DFT results

Within r²SCAN, orthorhombic Ga4 In3 Sn1 (Pmmn, no. 59) is found to have an energy of formation of 0.10 eV per atom.
Within r²SCAN, LuRuGe (Pnma) is found to have an energy of formation of -0.76 eV per atom.
tetragonal Hf1 Mg1 Sc6 (P4/mmm, no. 123) was studied in r²SCAN, where its energy of formation equals 0.06 eV per atom.
Ba6PtAu (P-31c) was studied in r²SCAN, where its energy of formation equals -0.50 eV per atom.
Ni3Sn-type MoRh3 was studied in r²SCAN, where its energy of formation equals -0.26 eV per atom.
rhombohedral Al3 Fe8 (R-3m, no. 166) was studied in r²SCAN, where its energy of formation equals -0.17 eV per atom.
Mg14HfAl (Amm2) was studied in r²SCAN, where its energy of formation equals 0.03 eV per atom.
Within r²SCAN, monoclinic C1 S3 Zr6 (P2_1/c, no. 14) is found to have an energy of formation of -1.28 eV per atom.
Within r²SCAN, orthorhombic Ir5 Nb1 Ti2 (Pbam, no. 55) is found to have an energy of formation of -0.76 eV per atom.
Tl2ScNpSe4 (P2/m) was studied in r2SCAN+rVV10, where its energy of formation equals -1.39 eV per atom.
tetragonal As1 Hf1 Ti1 (I4/mmm, no. 139) was studied in r²SCAN, where its energy of formation equals -0.99 eV per atom.
Within r2SCAN+rVV10, trigonal ordered Cs1.5Rb0.5AuH3 (P-3m1, no. 164) is found to have an energy of formation of -0.26 eV per atom.
Within r²SCAN, tetragonal Au8 Ca1 (I4/mmm, no. 139) is found to have an energy of formation of -0.23 eV per atom.
monoclinic H4 O10 Se2 U1 (P2_1/c, no. 14) was studied in r2SCAN+rVV10, where its energy of formation equals -1.44 eV per atom.
Within r²SCAN, hexagonal Li1 Sm1 Sn1 (P6_3mc, no. 186) is found to have an energy of formation of -0.77 eV per atom.
Within r²SCAN, orthorhombic Ni1 Rh1 Ru1 V1 (Pmmm, no. 47) is found to have an energy of formation of -0.26 eV per atom.